{"formula": "Ni5O2(OH)4F2", "sg": "P2/m", "xc": "r2SCAN+U", "density [g/cm³]": 4.90, "energy above competing phases [meV/atom]": 17}
{"formula": "Ba2PdO3", "sg": "Immm", "xc": "DFT-r2SCAN", "density [g/cm³]": 6.78, "energy above competing phases [meV/atom]": -59, "cohesive energy [eV/atom]": 4.98}
{"formula": "W(NH₃)O₃", "sg": "No. 7", "xc": "r2SCAN+rVV10", "density [g/cm³]": 5.48, "energy above competing phases [meV/atom]": -25, "cohesive energy [eV/atom]": 4.99}
{"formula": "FePt₃Ga₄", "sg": "No. 146", "xc": "DFT-r2SCAN", "density [g/cm³]": 12.99, "energy above competing phases [meV/atom]": 98, "cohesive energy [eV/atom]": 4.63, "states at Fermi level [per eV per atom]": 0.30}
{"formula": "CdF₂·2H₂O", "sg": "No. 119", "xc": "r2SCAN+D4", "density [g/cm³]": 3.75, "energy above competing phases [meV/atom]": 26}
{"formula": "Pt2PbSb", "sg": "Pmmn", "xc": "DFT-PBEsol", "density [g/cm³]": 14.06, "states at Fermi level [per eV per atom]": 0.46}
{"formula": "TaAlB₄", "sg": "No. 191", "xc": "DFT-r2SCAN", "density [g/cm³]": 7.87, "energy above competing phases [meV/atom]": 48, "states at Fermi level [per eV per atom]": 0.12}
{"formula": "TaCoSi", "sg": "No. 62", "xc": "DFT-PBEsol", "density [g/cm³]": 11.46, "energy above competing phases [meV/atom]": -118, "states at Fermi level [per eV per atom]": 0.24}
{"formula": "K3As2", "sg": "P21", "xc": "r2SCAN+rVV10", "density [g/cm³]": 2.36, "cohesive energy [eV/atom]": 2.21, "states at Fermi level [per eV per atom]": 0.184}
{"formula": "Co₂₀TaSe₄₂", "sg": "No. 147", "xc": "r2SCAN+rVV10", "density [g/cm³]": 6.87, "energy above competing phases [meV/atom]": 71, "cohesive energy [eV/atom]": 3.84, "states at Fermi level [per eV per atom]": 0.58}
{"formula": "KInSe", "sg": "Cmcm", "xc": "r2SCAN+rVV10", "density [g/cm³]": 4.18, "energy above competing phases [meV/atom]": -1, "cohesive energy [eV/atom]": 3.07}
{"formula": "CaPdC₃", "sg": "No. 191", "xc": "DFT-r2SCAN", "density [g/cm³]": 4.41, "energy above competing phases [meV/atom]": 21, "cohesive energy [eV/atom]": 6.07, "states at Fermi level [per eV per atom]": 0.37}
{"formula": "Ce₃Nb₂Si₃", "sg": "No. 193", "xc": "DFT-r2SCAN", "density [g/cm³]": 7.03, "cohesive energy [eV/atom]": 5.34, "states at Fermi level [per eV per atom]": 1.359}
{"formula": "La2RuSi3", "sg": "Fmmm", "xc": "DFT-r2SCAN", "density [g/cm³]": 5.88, "energy above competing phases [meV/atom]": 85, "cohesive energy [eV/atom]": 5.46, "states at Fermi level [per eV per atom]": 0.71}
{"formula": "NaYAg₂", "sg": "No. 129", "xc": "r2SCAN+rVV10", "density [g/cm³]": 5.88, "energy above competing phases [meV/atom]": 84, "cohesive energy [eV/atom]": 3.10, "states at Fermi level [per eV per atom]": 0.47}
{"formula": "Ca16Si3Sb2Te7", "sg": "P1", "xc": "r2SCAN+rVV10", "density [g/cm³]": 3.79, "energy above competing phases [meV/atom]": 47, "cohesive energy [eV/atom]": 3.93}
{"formula": "CuAu-ordered CuAlS₂", "xc": "r2SCAN+rVV10", "density [g/cm³]": 3.54, "energy above competing phases [meV/atom]": 12, "cohesive energy [eV/atom]": 4.46, "observed": "CuAlS2 (chalcopyrite, I-42d): density = 3.47 g/cm³"}
{"formula": "BaCoN", "sg": "No. 62", "xc": "DFT-r2SCAN", "density [g/cm³]": 5.73, "energy above competing phases [meV/atom]": -68, "cohesive energy [eV/atom]": 4.40, "states at Fermi level [per eV per atom]": 0.04}
{"formula": "Mg31SnO32", "sg": "Pm-3m", "xc": "DFT-r2SCAN", "density [g/cm³]": 3.77, "energy above competing phases [meV/atom]": 65, "cohesive energy [eV/atom]": 5.17}
{"formula": "Ag2S5", "sg": "C2", "xc": "r2SCAN+rVV10", "density [g/cm³]": 4.26, "energy above competing phases [meV/atom]": 103, "cohesive energy [eV/atom]": 3.08}
{"formula": "HfTi₂SnC₂Sb", "sg": "No. 11", "xc": "DFT-r2SCAN", "density [g/cm³]": 7.78, "energy above competing phases [meV/atom]": 67, "cohesive energy [eV/atom]": 5.97, "states at Fermi level [per eV per atom]": 0.34}
{"formula": "Bi₄Cu₄S₉", "sg": "No. 62", "xc": "DFT-r2SCAN", "density [g/cm³]": 6.30, "energy above competing phases [meV/atom]": 17, "cohesive energy [eV/atom]": 3.36, "observed": "density = 6.238 g/cm³ (single crystal, X-ray density, X-ray diffraction)"}
{"formula": "Cu₃Au₂", "sg": "No. 139", "xc": "optB86b-vdW", "density [g/cm³]": 13.79, "energy above competing phases [meV/atom]": 21, "states at Fermi level [per eV per atom]": 0.30}
{"formula": "Ir₂Si₃Te₃", "sg": "No. 148", "xc": "r2SCAN+rVV10", "density [g/cm³]": 8.22, "energy above competing phases [meV/atom]": 6, "cohesive energy [eV/atom]": 5.08}